crystal  space group  functional  V/N [Å³/atom]
YMn₂SbO₆  R3  PBE+U  12.8